[PBEsol ΔSCF on r2SCAN+rVV10 geometries] clean (-111)-oriented monoclinic ZrO2 surface, Zr atom (bonded to 3 N, H and 5 C, and to O of the surface) of intact adsorbed ZrCp(NMe2)3, adsorbed at an areal density of 0.75/nm² (remark: its lab check passed, but had no case like this; its calibration, in a metal, may not carry over; less sure for a transition metal in a compound): Zr 3d5/2 core ionization energy (relative to the vacuum level of the surface with no adsorbate, calibrated using one experimental peak) = 186.53 eV
[r2SCAN ΔSCF on r2SCAN+rVV10 geometries] clean β-Si3N4(0001) slab, Zr atom (bonded to 4 N, and to 3 N of the surface) of intact adsorbed Zr(NEtMe)4, adsorbed at an areal density of 0.67/nm² (remark: its lab check passed, but had no case like this; the surface is metastable, as it has a lower form; partly dissociated, with a bond stretched by over 18%; its calibration, in a metal, may not carry over; less sure for a transition metal in a compound): Zr 3d5/2 core ionization energy (relative to the vacuum level of the surface with no adsorbate, calibrated using one experimental peak) = 187.11 eV